Calculations on PSeCl in P3m1 with rVV10 yield an elastic modulus C13 of 16.75 GPa, an elastic modulus C33 of 42.62 GPa, an elastic modulus C44 of 13.41 GPa and a Poisson's ratio (Hill) of 0.266.
Calculations on Al4PAs3 in P3m1 with GGA-PBEsol yield an elastic modulus C13 of 38.48 GPa, an elastic modulus C33 of 152.8 GPa, an elastic modulus C44 of 32.05 GPa, a Poisson's ratio (Hill) of 0.278, a HV (empirical estimate) of 5.961 GPa and a vL (polycrystal) of 6.143 km s⁻¹.
With GGA-PBEsol, we obtain for MgCu2Ga in P4/mmm an elastic modulus C13 of 90.49 GPa, an elastic modulus C33 of 107.9 GPa, an elastic modulus C44 of 62.11 GPa, a Poisson's ratio (Hill) of 0.331, a vL (polycrystal) of 4.730 km s⁻¹ and a shear sound speed (polycrystalline) of 2.378 km s⁻¹.
With GGA-PBEsol, we obtain for KNaZn2As2 in P-3m1 an elastic modulus C13 of 11.53 GPa, an elastic modulus C33 of 38.27 GPa, an elastic modulus C44 of 15.78 GPa, a Poisson's ratio (Hill) of 0.222, a vL (polycrystal) of 4.222 km s⁻¹ and a shear sound speed (polycrystalline) of 2.523 km s⁻¹.
Calculations on ordered Sr₀.₂₅Ca₀.₇₅S in P4/mmm with BEEF-vdW yield an elastic modulus C13 of 21.49 GPa, an elastic modulus C33 of 114.2 GPa, an elastic modulus C44 of 31.33 GPa, a Poisson's ratio (Hill) of 0.216, a vL (polycrystal) of 6.002 km s⁻¹ and a shear sound speed (polycrystalline) of 3.612 km s⁻¹.
With HSE, we obtain for TiNbMoGe in P4mm an elastic modulus C13 of 123.4 GPa, an elastic modulus C33 of 351.2 GPa, an elastic modulus C44 of 95.11 GPa, a Poisson's ratio (Hill) of 0.298, a vL (polycrystal) of 6.199 km s⁻¹ and a shear sound speed (polycrystalline) of 3.325 km s⁻¹.
Calculations on MnCuGa in P6₃/mmc with GGA-PBEsol yield an elastic modulus C13 of 58.99 GPa, an elastic modulus C33 of 274.4 GPa, an elastic modulus C44 of 56.91 GPa, a largest local magnetic moment (spin contribution) of 2.910 μ_B, a Poisson's ratio (Hill) of 0.273 and a vL (polycrystal) of 5.310 km s⁻¹.
Calculations on GdSnO in P4/nmm with HSE yield an elastic modulus C13 of 50.98 GPa, an elastic modulus C33 of 118.9 GPa, an elastic modulus C44 of 21.13 GPa, a largest local magnetic moment (spin contribution) of 6.937 μ_B, a Poisson's ratio (Hill) of 0.287 and a vL (polycrystal) of 3.953 km s⁻¹.
Calculations on TiIn3 in I4/mmm with GGA-PBEsol yield an elastic modulus C13 of 47.28 GPa, an elastic modulus C33 of 144.2 GPa, an elastic modulus C44 of 45.63 GPa, a Poisson's ratio (Hill) of 0.263, a vL (polycrystal) of 4.314 km s⁻¹ and a shear sound speed (polycrystalline) of 2.446 km s⁻¹.
With BEEF-vdW, we obtain for HgZn₃S₃Se in R3m an elastic modulus C13 of 35.40 GPa, an elastic modulus C33 of 110.3 GPa, an elastic modulus C44 of 20.61 GPa, a Poisson's ratio (Hill) of 0.316, a vL (polycrystal) of 4.139 km s⁻¹ and a shear sound speed (polycrystalline) of 2.147 km s⁻¹.
With LDA, we obtain for CrSn2 in I4/mmm an elastic modulus C13 of 90.14 GPa, an elastic modulus C33 of 150.0 GPa, an elastic modulus C44 of 85.30 GPa, a Poisson's ratio (Hill) of 0.262, a vL (polycrystal) of 4.769 km s⁻¹ and a shear sound speed (polycrystalline) of 2.710 km s⁻¹.
Calculations on MgTaNi₂ in P4/mmm with GGA-PBEsol yield an elastic modulus C13 of 72.84 GPa, an elastic modulus C33 of 170.9 GPa, an elastic modulus C44 of 51.92 GPa, a Drude ħω_p (rms average over x, y and z) of 4.509 eV, a Drude plasma frequency for light polarized in the basal plane of 4.625 eV and a c-axis Drude plasma frequency of 4.266 eV.
Calculations on Gd₃As₂Bi in P3̄m1 with r²SCAN yield an elastic modulus C13 of 49.53 GPa, an elastic modulus C33 of 115.1 GPa, an elastic modulus C44 of 59.33 GPa, a largest local magnetic moment (spin contribution) of 7.060 μ_B, a Poisson's ratio (Hill) of 0.239 and a vL (polycrystal) of 3.939 km s⁻¹.
With GGA-PBEsol, we obtain for ZrWCoSi₂ in I4̄m2 an elastic modulus C13 of 155.7 GPa, an elastic modulus C33 of 300.6 GPa, an elastic modulus C44 of 48.25 GPa, a largest local magnetic moment (spin contribution) of 0.875 μ_B, a Poisson's ratio (Hill) of 0.374 and a vL (polycrystal) of 5.500 km s⁻¹.
Calculations on ZrV₃Ru₄ in P4/mmm with GGA-PBEsol yield an elastic modulus C13 of 210.5 GPa, an elastic modulus C33 of 258.2 GPa, an elastic modulus C44 of 81.81 GPa, a largest local magnetic moment (spin contribution) of 1.077 μ_B, a Poisson's ratio (Hill) of 0.367 and a vL (polycrystal) of 5.866 km s⁻¹.
With GGA-PBEsol, we obtain for MoWAl in I4mm an elastic modulus C13 of 154.5 GPa, an elastic modulus C33 of 306.1 GPa, an elastic modulus C44 of 92.37 GPa, a Drude ħω_p (rms average over x, y and z) of 4.826 eV, a Drude plasma frequency for light polarized in the basal plane of 4.384 eV and a c-axis Drude plasma frequency of 5.607 eV.
Calculations on MgZn5S3Se3 in P3m1 with GGA-PBEsol yield an elastic modulus C13 of 41.03 GPa, an elastic modulus C33 of 124.9 GPa, an elastic modulus C44 of 20.81 GPa, a Poisson's ratio (Hill) of 0.325, a vL (polycrystal) of 4.804 km s⁻¹ and a shear sound speed (polycrystalline) of 2.444 km s⁻¹.
With GGA-PBEsol, we obtain for lanthanum fluoride selenide in R3̄m an elastic modulus C13 of 35.33 GPa, an elastic modulus C33 of 119.4 GPa, an elastic modulus C44 of 8.04 GPa, a Poisson's ratio (Hill) of 0.361, a vL (polycrystal) of 3.977 km s⁻¹ and a shear sound speed (polycrystalline) of 1.855 km s⁻¹.
Calculations on LaTeF in P6̄m2 with r²SCAN yield an elastic modulus C13 of 34.06 GPa, an elastic modulus C33 of 121.0 GPa, an elastic modulus C44 of 39.06 GPa, a Poisson's ratio (Hill) of 0.267, a vL (polycrystal) of 4.356 km s⁻¹ and a shear sound speed (polycrystalline) of 2.456 km s⁻¹.
With GGA-PBEsol, we obtain for Zr₃Au in P4/mmm an elastic modulus C13 of 107.0 GPa, an elastic modulus C33 of 146.8 GPa, an elastic modulus C44 of 73.96 GPa, a Poisson's ratio (Hill) of 0.328, a vL (polycrystal) of 4.412 km s⁻¹ and a shear sound speed (polycrystalline) of 2.233 km s⁻¹.
With GGA-PBEsol, we obtain for Nb₂PtPd in I4/mmm an elastic modulus C13 of 171.0 GPa, an elastic modulus C33 of 390.5 GPa, an elastic modulus C44 of 146.5 GPa, a Drude ħω_p (rms average over x, y and z) of 6.640 eV, a Drude plasma frequency for light polarized in the basal plane of 6.733 eV and a c-axis Drude plasma frequency of 6.451 eV.
With GGA-PBEsol, we obtain for ScTaP₂ in R3̄m an elastic modulus C13 of 108.9 GPa, an elastic modulus C33 of 217.5 GPa, an elastic modulus C44 of 123.3 GPa, a Drude ħω_p (rms average over x, y and z) of 4.368 eV, a Drude plasma frequency for light polarized in the basal plane of 4.667 eV and a c-axis Drude plasma frequency of 3.700 eV.
Calculations on MgPtPd₂ in P4/mmm with LDA yield an elastic modulus C13 of 166.8 GPa, an elastic modulus C33 of 243.2 GPa, an elastic modulus C44 of 97.65 GPa, a Poisson's ratio (Hill) of 0.345, a vL (polycrystal) of 4.717 km s⁻¹ and a shear sound speed (polycrystalline) of 2.297 km s⁻¹.
Calculations on In₂AlP₂As in I4̄m2 with GGA-PBEsol yield an elastic modulus C13 of 53.99 GPa, an elastic modulus C33 of 95.36 GPa, an elastic modulus C44 of 43.49 GPa, a Poisson's ratio (Hill) of 0.291, a HV (empirical estimate) of 5.065 GPa and a vL (polycrystal) of 5.052 km s⁻¹.
With GGA-PBEsol, we obtain for rubidium tetrachlorozincate in I4/mmm an elastic modulus C13 of 15.18 GPa, an elastic modulus C33 of 42.28 GPa, an elastic modulus C44 of 6.05 GPa, a Poisson's ratio (Hill) of 0.308, a vL (polycrystal) of 3.278 km s⁻¹ and a shear sound speed (polycrystalline) of 1.725 km s⁻¹.
Calculations on Sr₃STe₂ in I4/mmm with GGA-PBEsol yield an elastic modulus C13 of 12.30 GPa, an elastic modulus C33 of 95.90 GPa, an elastic modulus C44 of 17.23 GPa, a Poisson's ratio (Hill) of 0.240, a vL (polycrystal) of 3.948 km s⁻¹ and a shear sound speed (polycrystalline) of 2.310 km s⁻¹.
With PBEsol+D3(BJ), we obtain for GaAl2P2As in I-4m2 an elastic modulus C13 of 66.20 GPa, an elastic modulus C33 of 127.0 GPa, an elastic modulus C44 of 57.69 GPa, a Poisson's ratio (Hill) of 0.280, a HV (empirical estimate) of 6.757 GPa and a vL (polycrystal) of 6.497 km s⁻¹.
Calculations on BaCoPtP₂ in I4̄m2 with HSE yield an elastic modulus C13 of 50.79 GPa, an elastic modulus C33 of 98.51 GPa, an elastic modulus C44 of 42.04 GPa, a largest local magnetic moment (spin contribution) of 1.967 μ_B, a Poisson's ratio (Hill) of 0.245 and a vL (polycrystal) of 4.155 km s⁻¹.
Calculations on BAl₄As₅ in I4̄ with GGA-PBEsol yield an elastic modulus C13 of 59.45 GPa, an elastic modulus C33 of 127.9 GPa, an elastic modulus C44 of 60.61 GPa, a Poisson's ratio (Hill) of 0.255, a HV (empirical estimate) of 7.187 GPa and a vL (polycrystal) of 6.047 km s⁻¹.
Calculations on BaPtGa in P-6m2 with GGA-PBEsol yield an elastic modulus C13 of 41.16 GPa, an elastic modulus C33 of 62.92 GPa, an elastic modulus C44 of 12.82 GPa, a Drude ħω_p (rms average over x, y and z) of 4.438 eV, a Drude plasma frequency for light polarized in the basal plane of 4.842 eV and a c-axis Drude plasma frequency of 3.493 eV.
With vdW-DF3-opt2, we obtain for Pb₂TeBr₂ in R3̄m an elastic modulus C13 of 15.29 GPa, an elastic modulus C33 of 24.37 GPa, an elastic modulus C44 of 12.16 GPa and a Poisson's ratio (Hill) of 0.283.
Calculations on Cs₂Na₂HgP₂ in R3̄m with GGA-PBEsol yield an elastic modulus C13 of 12.20 GPa, an elastic modulus C33 of 24.24 GPa, an elastic modulus C44 of 3.38 GPa, a Poisson's ratio (Hill) of 0.367, a vL (polycrystal) of 2.399 km s⁻¹ and a shear sound speed (polycrystalline) of 1.100 km s⁻¹.